DFT results

Task: estimate the ωB97M-V//ωB97X-D3(BJ) result for the gas-phase dissociative electron attachment e⁻ + SiHFClI → SiHFI + Cl⁻ (remark: not checked against measurements).
Answer: thermochemical threshold energy at 0 K 1.22 eV

Task: estimate the LAK on r2SCAN geometries result for an H atom (neighbours Zn at 1.71 Å (which has 4 O); nearest O at 2.17 and 2.43 Å) with the most spin in its sphere at an O vacancy holding two H (charge +1; as two H on metals; the missing O was bonded to 2 In and 1 Ga; nearest metals Ga at 1.7 Å, In at 2.1 Å, Zn at 3.1 Å, In at 3.3 Å and Zn at 3.3 Å) in In-Ga-Zn oxide (amorphous, 5:1:6 metal atomic ratio) (remark: a learned potential made the glass; the structure isn't a minimum in HSE06; this form is never the stable one in HSE06).
Answer: isotropic ¹H hyperfine coupling 880 MHz, principal ¹H hyperfine value (smallest in size) 876 MHz, principal ¹H hyperfine value (middle in size) 881 MHz and principal ¹H hyperfine value (largest in size) 883 MHz

Task: estimate the r2SCAN+rVV10 result for Si2H6 at the θ-TaN(0001) surface, fully NH-terminated on the next N sites (molecular adsorption, coverage 1.12 nm⁻²) (remark: not checked against measurements; an idealized termination).
Answer: adsorption energy (negative if bound) -0.32 eV

Task: estimate the r2SCAN+rVV10 result for Sr(C5Me5)2 adsorbed on α-cristobalite SiO2(101) with 4.9 single silanols per nm² (molecular adsorption, coverage 0.61 nm⁻²) (remark: at best metastable, as a reacted form is lower in r2SCAN+rVV10).
Answer: deformation energy of the surface 0.43 eV, deformation energy of the adsorbate 0.64 eV, interaction energy of the deformed adsorbate and surface -2.45 eV and nonlocal dispersion term of the adsorption energy -0.79 eV